Calculated properties

[HSE] sinoite (disilicon dinitride oxide), Co_{Si} defect, charge -1, spin 2, about C1 symmetry, nucleus: Si with 1 O at 1.63 Å and 3 N at 1.68 to 1.74 Å, 2.96 Å from the atom with the most spin (remark: the isotropic part lacks core polarization): principal ²⁹Si hyperfine value (smallest in size) = -0.43 MHz, principal ²⁹Si hyperfine value (middle in size) = -0.98 MHz, principal ²⁹Si hyperfine value (largest in size) = -2.02 MHz
[LAK on r²SCAN geometries] amorphous ternary oxide containing gallium and zinc in a mole ratio of 2 to 1, O atom (bonded to 3 Ga; 2.65 Å from the defect) at an O vacancy holding one H (charge +1; as H on metal; the missing O was bonded to 2 Ga and 1 Zn; nearest metals Zn at 1.9 Å, Ga at 2.0 Å, Ga at 2.5 Å, Ga at 3.1 Å and Ga at 3.2 Å) (remark: such values missed their lab check; a learned potential made the glass): quadrupole coupling C_Q of ¹⁷O = 6.31 MHz
[r²SCAN] amorphous In-Ga-Zn oxide (In:Ga:Zn = 1:3:2), O atom (bonded to 2 Ga and 2 Zn; 3.33 Å from the defect) at interstitial H (charge -1; as a hydroxyl; nearest metals Ga at 2.4 Å, Zn at 2.5 Å, In at 2.6 Å, Zn at 2.8 Å and Zn at 2.8 Å) (remark: not checked against measurements; a learned potential made the glass; metals trap two of the electrons, and in HSE06 such forms are almost never as stable as charge +1; without the cell's charged background, about 0.2 eV higher per unit of positive charge; with the core hole its sign may differ): initial-state O 1s binding-energy shift (relative to its element's mean in the defect-free film) = 0.63 eV, initial-state O 1s binding-energy shift (relative to the same atom without the defect) = 0.14 eV
[r²SCAN on r²SCAN+rVV10 geometries] hydroxylated (001) surface of monoclinic HfO2 with 7.6 bridging OH groups per nm², surface Hf atom (bonded to 6 O, and to S of the adsorbate; 1.1 Å below the adsorbate-free surface's top heavy atom) beside intact adsorbed EtSH, coverage 0.95 per nm²: Bader charge of Hf (ground state) = 2.60 e, Bader charge of Hf (with the core hole, counting its charge) = 2.73 e
[r²SCAN] cubic Sc2O3 (Ia-3), interstitial Ti, in the lowest form on its migration path (remark: not checked against measurements): relaxation volume (charge +2, Fermi level at the valence band top) = 11.1 Å³, relaxation volume (charge +2, Fermi level at the conduction band bottom) = 13.7 Å³
[r²SCAN+rVV10] H-terminated Si0.5Ge0.5(100)-(2×1) (one H per dimer atom), surface Si atom (bonded to Si and 2 Ge, and to O of the adsorbate; level with the adsorbate-free surface's top heavy atom) beside reacted HCHO (turned into CH3O (with H from the slab, on Si)), coverage 0.82 per nm² (remark: one random arrangement of the alloy; other products may be lower): bond length Si-Si = 2.37 Å, shortest bond length Si-Ge = 2.41 Å, longest bond length Si-Ge = 2.44 Å, bond length Si-O (to the adsorbate) = 1.65 Å
[r²SCAN ΔSCF on r²SCAN+rVV10 geometries] Mo(110) (clean surface), O atom (bonded to C) of intact adsorbed Co(CO)3(NO), coverage 0.89 per nm² (remark: its lab check passed, but had no case like this; a charge-transfer final state, so the main line may lie higher): core-level O 1s binding energy (from the Fermi level, calibrated to one measured line) = 532.43 eV
[r²SCAN+rVV10] β-phase Si3N4(0001) with surface densities of 6.0 nm⁻² for fluorine and 6.0 nm⁻² for NH, ligand transfer F* + Hhfac → hfac* + HF, which hands hfac to a top Si atom (originally bonded to 3 N and 1 F), 1.50 nm² cell: Bader charge of the reacting Si atom at the transition state = 3.22 e, Bader charge of the reacting F atom at the transition state = -0.80 e, Bader charge of the reacting H atom at the transition state = 0.72 e
[PBEsol (partly with r²SCAN force constants) + T-matrix and Boltzmann transport] gallium phosphide (GaP), Cl_{P} defect, neutral, Cl relaxed off the site (remark: the same calculation in r2SCAN missed its lab check; rough, as it's largely extrapolated to long waves; rough, as an atom is too loosely held to be harmonic): lattice thermal conductivity at 300 K (1e21 defects/cm³) = 8.24 W/(m K)
[r²SCAN] rutile germania (No. 136), Hg_{Ge} defect, in its lowest form at each charge (remark: not checked against measurements): transition level above valence band (0/-1) = 1.01 eV, pressure coefficient of the transition level's height above the valence band (0/-1) = 30 meV/GPa, pressure coefficient of the transition level's depth below the conduction band (0/-1) = 21 meV/GPa
[r²SCAN+rVV10] chlorinated α-Al2O3(0001) surface holding 5.1 bridging OH and 5.1 terminal Cl per nm², C atom (in C4H13N2Si; bonded to 3 H and N; C-N 1.50 Å; one of 2 alike) of the adsorbed product of the step O-H* + SiH(NMe2)3 → O-SiH(NMe2)2* + HNMe2, coverage 0.73 per nm² (remark: the product may have lower forms): bond length C-H = 1.09 Å, height above the adsorbate-free surface's top heavy atom = 0.3 Å
[binary-encounter-Bethe (BEB) theory on Hartree-Fock orbitals with an ωB97M-V threshold] gaseous P(iPr)3, name: triisopropylphosphine (remark: not checked against measurements): total electron-impact ionization cross section at 8 eV = 0.0228 Å², total electron-impact ionization cross section at 10 eV = 0.626 Å², total electron-impact ionization cross section at 12 eV = 1.37 Å², total electron-impact ionization cross section at 15 eV = 3.56 Å², total electron-impact ionization cross section at 20 eV = 9.69 Å², total electron-impact ionization cross section at 30 eV = 18.8 Å²
[r²SCAN] monolayer of WSe2, one impact of a neutral 25 eV Ar atom, incident along the normal, aimed at a point 0.1 Å from the highest atom, which is Se, on a line that passes 0.10 Å from Se at the top and 1.81 Å from W 1.7 Å below the top, slab at 0 K (remark: not checked against measurements; one trajectory, not a mean): lasting energy change (of the relaxed slab and whatever left it, at rest, over the untouched slab and the free projectile) = 5.33 eV
[r²SCAN] amorphous ternary oxide containing indium and gallium in a mole ratio of 1 to 2, Ga atom (bonded to 4 O; to 5 O without the defect; 2.37 Å from the defect) at an O vacancy (charge 0; the missing O was bonded to 1 In and 2 Ga; nearest metals In at 1.6 Å, Ga at 1.7 Å, Ga at 2.4 Å, Ga at 3.2 Å and Ga at 3.7 Å) (remark: not checked against measurements; a learned potential made the glass; with the core hole its sign may differ): initial-state Ga 1s binding-energy shift (relative to its element's mean in the defect-free film) = 0.28 eV, initial-state Ga 1s binding-energy shift (relative to the same atom without the defect) = 0.37 eV
[r²SCAN on HSE06 geometries] wurtzite AlN (P63mc), S on N's site next to Zr on Al's site, charge +1, spin 1/2, about Cs symmetry, nucleus: Zr with 4 N at 2.04 to 2.42 Å and 1 S at 2.44 Å, part of the defect and with the most spin (remark: hardly checked against measurements for such a metal; the orbital term is left out, and may be large; the isotropic part lacks core polarization; in a test radical the isotropic part was over 25% off the all-electron value): axial ⁹¹Zr hyperfine coupling b (A∥ = a + 2b) = 15.5 MHz
[optB88-vdW//rev-vdW-DF2] reaction Ti(CH3)Cl3* → Ti(CH3)Cl2* + Cl* on Al-terminated γ-TiAl(110) precovered with 8.8 H per nm², 1.37 nm² cell (remark: the same calculation in rev-vdW-DF2 missed its lab check on clean surfaces' barriers): activation barrier from the adsorbed reactant = 0.46 eV, energy of the transition state relative to the gas-phase reactant = -2.09 eV, energy of the transition state less that on the clean surface, both relative to the gas = -0.25 eV
[r²SCAN on HSE06 geometries] 4H-silicon carbide, nearest-neighbor Mg_{Si}–Sc_{Si} pair, 4H polytype, charge 0, spin 3/2, on the hexagonal site of Si and the quasi-cubic site of Si, about Cs symmetry, nucleus: Si with 4 C at 1.85 to 1.89 Å, 3.49 Å from the atom with the most spin, mean of 2 alike (remark: the ground state is unsure; the isotropic part lacks core polarization): isotropic ²⁹Si hyperfine coupling a = 7.68 MHz, axial ²⁹Si hyperfine coupling b (A∥ = a + 2b) = -0.49 MHz
[RPBE//r²SCAN+rVV10] H-terminated Ge(111) with one H per top-layer Ge atom, etch step (*Ge)3GeBr + Br(g) → (*Ge)2GeBr2 + *Ge• (Br• breaking the Ge-Ge back bond), 1.25 nm² cell (remark: r2SCAN+rVV10 missed its lab check on barriers; a barrierless path may exist; its electronic state is in doubt; semilocal DFT tends to lower or remove radicals' barriers; the products lie above the transition state; the saddle covers only part of the step; the saddle may be that of another motion): activation barrier (from the start of the path) = 0.16 eV, overall barrier (largest rise from any state to a later one) = 0.46 eV
[r²SCAN] zircon-type hafnium silicate, nearest-neighbor La_{Hf}–V_{O} pair, charge -1 (remark: such values missed their lab check): initial-state O 1s binding-energy shift from the perfect crystal (mean over 2 atoms 3.4 Å from the defect's centre, the lower in value of 2 sorts there) = -0.50 eV, initial-state O 1s binding-energy shift from the perfect crystal (one atom 3.4 Å from the defect's centre, the higher in value of 2 sorts there) = -0.44 eV
[rev-vdW-DF2//r²SCAN+rVV10] Br-adsorbed Rh(100) (θ = 0.9 Br/nm², initially adsorbate-free surface), reaction 1/2 Br2(g) → Br(surface), 1.15 nm² cell (remark: r2SCAN+rVV10 missed its lab check): mean reaction energy (from zero up to this coverage) = -2.46 eV
[PBE0-D3(BJ)/SMD//B3LYP-D4] aqueous-phase reaction in which the HO2⁻ anion oxidizes the Si-H bond of a SiH(SiH3)2-H cluster used to model silicon, 2 further explicit waters, etchant at 1 mol/L, multistep oxidation (remark: this method missed its lab check): Gibbs energy of the reactant complex relative to the separated reactants (25 °C) = 32.9 kJ/mol, Gibbs energy of the first transition state relative to the separated reactants (Si-O forms, 25 °C) = 36.7 kJ/mol, Gibbs energy of the intermediate relative to the separated reactants (adduct, 25 °C) = 30.2 kJ/mol, Gibbs energy of the second transition state relative to the separated reactants (H-O forms, Si-H breaks, O-O breaks and H transfer, 25 °C) = 72.7 kJ/mol, Gibbs energy of the product complex relative to the separated reactants (25 °C) = -406.6 kJ/mol
[r²SCAN+rVV10] Ir(111) (clean surface), N atom (in C8H24N4Ta; bonded to 2 C and Ta, and to Ir of the surface; one of 2 alike) of the adsorbed product of the step Ta(NMe2)5 → Ta(NMe2)4* + NMe2*, coverage 0.98 per nm² (remark: the product may have lower forms): bond length N-C = 1.47 Å, bond length N-Ta = 2.31 Å, bond length N-Ir (to the surface) = 2.13 Å, height above the adsorbate-free surface's top heavy atom = 2.3 Å
[HSE] zirconium silicate (ZrSiO4) (No. 141), N_{O} defect, net spin 1 μB at charge +2 and 0 μB at charge +1, in a metastable form at charge +1 (remark: one charge is never the lowest (negative U); the same atoms are lower as another defect; such energies were too low in their lab check): vertical emission energy if radiative (electron capture at charge +2) = 3.68 eV, vertical photoionization energy (electron release from charge +1) = 6.20 eV, vertical emission energy if radiative (hole capture at charge +1) = 0.26 eV, vertical photoionization energy (hole release from charge +2) = 2.78 eV
[rev-vdW-DF2] Al(C2H5)3 on the Al-terminated (110) surface of Al3Ti precovered with 17.9 Ti/nm², 1.4 nm² cell (remark: the program warned about an electronic state; an adsorbed state may be short-lived; it may split as it lands): work function change on adsorption = -0.50 eV, highest harmonic wavenumber of the adsorbate = 3004 cm-1
[r²SCAN+rVV10] (-111)-oriented β-ZrF4 surface, ligand transfer F* + SOCl2 → Cl* + SOFCl, which hands Cl to a top Zr atom (originally bonded to 6 F), 1.80 nm² cell: Bader charge of the reacting Zr atom at the transition state = 2.81 e, Bader charge of the reacting F atom at the transition state = -0.64 e, Bader charge of the reacting S atom at the transition state = 2.01 e, Bader charge of the reacting Cl atom at the transition state = -0.60 e
[r²SCAN+rVV10] RuCp2 adsorbed on a free monolayer of MoSe2, coverage 0.66 per nm², intact: shortest nonbonded distance from adsorbate H to surface Se = 2.93 Å
[harmonic transition-state theory on r²SCAN+rVV10//rev-vdW-DF2] the reaction Al(C2H5)(acac)* → Al(C2H5)* + acac* on Al/Cu-terminated θ-CuAl2(101), acac: acetylacetonate (remark: the same calculation in rev-vdW-DF2 missed its lab check on barriers): log10 of the forward rate constant in s⁻¹ (200 °C) = 1.0, log10 of the forward rate constant in s⁻¹ (300 °C) = 3.5, log10 of the forward rate constant in s⁻¹ (400 °C) = 5.2, log10 of the backward rate constant in s⁻¹ (300 °C, per site at unit coverages) = 6.9
[r²SCAN+rVV10] amorphous Ga2O3, reaction Ga-O + H2 → Ga-H + H-O of one molecule with one Ga-O bond, at one 1.78 Å bond picked for a low transition state and for a low product, with the attacked Ga bonded to 4 O, and the leaving O to 2 Ga at an angle of 140° to the bond (remark: barely checked against measurements; a learned potential made the glass; probably about 0.2 eV too low, to judge by coupled cluster on molecules; the search is unsure in glasses with a metal; reducing the cations instead may be far more favourable; the attacked bond doesn't fully break): transition-state energy (relative to the free gas and the empty glass) = 0.57 eV, activation barrier (from the molecule's lowest state beside the bond) = 0.35 eV
[r²SCAN + defect scattering theory] Al6Re (No. 63), nearest-neighbor O_{i}–V_{Al} pair, vacancy on the 8g Al site, in a hole beside the vacant site (remark: not checked against measurements; only the initial slope, as a whole at.% may add far less): residual resistivity in the dilute limit (averaged over directions) = 69.8 μΩ cm per at.%, residual resistivity in the dilute limit (along a) = 107 μΩ cm per at.%, residual resistivity in the dilute limit (along b) = 51.2 μΩ cm per at.%, residual resistivity in the dilute limit (along c) = 51.8 μΩ cm per at.%
[RPBE on r²SCAN geometries] niobium trialuminide (NbAl3) (No. 139), Au_{Al} defect, the lowest of the inequivalent sites, rich limits set by the pure elements or spontaneous vacancies, ignoring other compounds (remark: not checked against measurements): solution energy (Nb-rich, Au from bulk Au) = -0.33 eV, solution energy (Al-rich, Au from bulk Au) = 0.23 eV
[GGA-PBEsol] Cu at the coincidence-site interface formed by Mo(110) and 3C-SiC(111) with Si termination, one solute atom per 0.84 nm², matched at 6:5 surface cells, rotated by 19.5°, SiC strained by 2.3% and 0.2% (remark: the same calculation in r2SCAN missed its lab check; an idealized interface, with no sites tried inside the SiC): Rice-Wang change in the work of separation per solute atom (negative if embrittling) (solute on the Mo fracture surface) = -0.77 eV
[HSE06 on r²SCAN geometries] amorphous ternary oxide containing indium and gallium in a mole ratio of 1 to 1, O atom (bonded to 2 In and 1 Ga; 3.08 Å from the defect) at an O vacancy holding one H (charge +1; as H on metal; the missing O was bonded to 3 In and 1 Ga; nearest metals In at 2.0 Å, In at 2.1 Å, Ga at 2.4 Å, In at 2.6 Å and In at 3.8 Å) (remark: such values missed their lab check; a learned potential made the glass): quadrupole coupling C_Q of ¹⁷O = 4.89 MHz